Calculated properties

Q: What does rSCAN give for hexagonal Y3CCl5 in #189 (remark: doubtful)?
A: The hole mass (harmonic mean over directions) is 0.440 m_e.